DFT results

We ran r2SCAN+rVV10 on InCl in Cmcm and found that its mass density is 4.44 g/cm^3, its ΔE vs. competing phases is 7 meV per atom and its cohesive energy Ec is 2.98 eV/atom. Experiment gives it a density of 4.18 g/cm³ (red form). Experiment gives InCl (P213) a cohesive energy of 2.95 eV per atom.

When Ir2Ru3V3 in Cmmm, No. 65 is calculated with r²SCAN, the bulk modulus is 296 GPa.

We ran r2SCAN+rVV10 on AgFeCl6 in P2/m and found that its maximum on-site magnetic moment is 3.96 μ_B, its net magnetization is 0.00 T and its energy of the lowest non-ferromagnetic order relative to the ferromagnetic state is -15 meV per magnetic atom.

We ran r2SCAN+rVV10 on CuNaSiS3 in P21, No. 4 and found that its mass density is 2.91 g/cm^3, its ΔE vs. competing phases is 45 meV per atom and its cohesive energy Ec is 4.05 eV/atom.

We ran HSE06 on HfNaCsF6 in R3, No. 146 and found that its computed smallest direct gap is 8.87 eV, its mass density is 4.04 g/cm^3 and its ΔE vs. competing phases is 42 meV per atom.

When RbLi4F5 in I41/amd is calculated with r2SCAN0, the computed smallest direct gap is 11.24 eV and the mass density is 3.25 g/cm^3.

We ran r²SCAN on Al2NiFe in P4/mmm, No. 123 and found that its maximum on-site magnetic moment is 1.19 μ_B, its net magnetization is 0.00 T, its absolute DOS spin polarization at EF is 0.0 % and its energy of the lowest non-ferromagnetic order relative to the ferromagnetic state is -1 meV per magnetic atom.

When Be4FeMn in P-3m1, No. 164 is calculated with r²SCAN, the G is 156.1 GPa and the Young's modulus is 336 GPa.

When cubic K3Sb in Fm-3m, No. 225 is calculated with HSE06, the computed smallest direct gap is 1.36 eV. As measured, it has a band gap of 1.4 eV (cubic, p-type).

We ran r²SCAN on CaTl2O2 in R-3m, No. 166 and found that its formation energy is -1.71 eV/atom.

When BaSO3 in P21/m is calculated with r2SCAN+rVV10, the bulk modulus is 60 GPa.

We ran PBE on CdPd2La2 in P4/mbm, No. 127 and found that its net magnetization is 0.00 μB/atom.

When CrAl3O6 in Cm, No. 8 is calculated with r2SCAN+U, the G is 104 GPa and the Young's modulus is 267 GPa.

When Ir3Ni3WTa in P-6m2, No. 187 is calculated with r²SCAN, the computed band-gap energy is 0.00 eV.

We ran r2SCAN+U+rVV10 on AgFeBr4 in P-42c and found that its computed band-gap energy is 1.76 eV.

When Ir2Li7 in P-3m1, No. 164 is calculated with r²SCAN, the mass density is 6.00 g/cm^3, the cohesive energy Ec is 2.78 eV/atom and the electronic density of states at the Fermi level N(EF) is 0.36 per eV per atom.

When PdK2Br3Cl in Amm2, No. 38 is calculated with r2SCAN+rVV10, the atomic volume is 31.3 Å³/atom.

When Cs2PbO3 in Cmcm is calculated with r²SCAN, the ε_elec from r2SCAN is 3.70.

When PtIBr in P3m1, No. 156 is calculated with r2SCAN+D4, the atomic volume is 31.5 Å³/atom.

When IrSbTe in Pmn21, No. 31 (ISPIN = 1) is calculated with r2SCAN+rVV10, the mass density is 10.64 g/cm^3 and the cohesive energy Ec is 4.78 eV/atom. When IrSbTe (pyrite type, P213) is measured, the density is 11.2 g/cm³ (298 K, ordered, X-ray density).

We ran LDA on PtK2At6 in P4/mnc, No. 128 (compare: unasked) and found that its computed LDA band gap is 0.29 eV.

We ran r²SCAN on Th3P4-type Sm3Te4 (remark: 4f moments left out) and found that its net magnetization is 0.00 μB/atom.

We ran r²SCAN on Sn2TlCsTe6 in P1, No. 1 and found that its ΔE vs. competing phases is 51 meV per atom.

We ran r2SCAN+rVV10 on AuNiNa2O4 in P2/c, No. 13 and found that its formation energy is -1.11 eV/atom.